First-principles data

Task: estimate the DFT (r2SCAN) result for a neutral V-on-Ag antisite in Ag3VSe4 (P-43m) (32-atom cell).
Answer: mean outward shift of the defect site's first shell of neighbours -0.177 Å and largest shift of a host atom 0.201 Å

Task: estimate the r²SCAN+D3(BJ) result for In4Pb3GeTe4 (Pm).
Answer: volume 36.2 Å³ per atom

Task: estimate the r²SCAN-L result for a Cu atom occupying a Pt lattice site (Cu(Pt)) in A15 V3Pt (1 of 8 replaced) (remark: doubtful: it includes the strain energy of another functional's geometry).
Answer: substitution energy 1.77 eV

Q: What does hybrid DFT (HSE06) give for a neutral Zn vacancy (site 2 of 4) in ZnSe (R3m) (32-atom cell) (remark: doubtful: the moment doesn't fit the electron count, so bands are partly filled on this k-mesh)?
A: The calculated widest gap near the Fermi level is 1.923 eV, the calculated gap between filled and empty levels is 0.000 eV, the net spin moment of the cell is 0.750 μB and the largest spin moment on one atom is 0.242 μB.
In experiments on undoped ZnSe (F-43m), the band gap is 2.67 eV (300 K, direct).

Task: estimate the vdW-DF2 result for KTaO3 (Pm-3m).
Answer: calculated widest gap near the Fermi level 2.296 eV and calculated gap between filled and empty levels 2.296 eV
In the lab, KTaO3 (Pm-3m) shows a band gap of 3.5 eV (perovskite, approximate).

Task: estimate the DFT (PBEsol) result for the (100) surface of SrCa2Ga2 (I4/mmm) (12.1 Å film).
Answer: work function 2.84 eV

Task: estimate the DFT (r2SCAN) result for a neutral Sn antisite on the Si site (Sn(Si)) (site 4 of 6) in Sn2Si6C7Ge (Cm) (32-atom host supercell, chemical potentials taken from the elemental phases).
Answer: defect formation energy 2.06 eV

Task: estimate the MS-B86bl result for Au substituting for Ir (next to 3 In and 6 Y) in Y3Ir2In4 (P-6) (25% Au).
Answer: density of states within about 0.4 eV of the Fermi level 0.503 states/eV per atom